Simulation summary

Crystal, Space group, Case, Functional, Density of states within about 0.4 eV of the Fermi energy [states/eV per atom]
NaAgSc₂TeSe₃, "Pmmm, #47", -, r2SCAN, 0.234
SnPtSSe₃, "P3m1, #156", -, SCAN, 0.136
Pt₃Se₄Te₂, "P3m1, #156", "I substitutional on Se (I_Se) (site 1 of 4), 1 in 16", optB88-vdW, 0.331
Ti₃Nb₃Al₂C₄, "P-3m1, #164", -, PBE+rVV10L, 0.320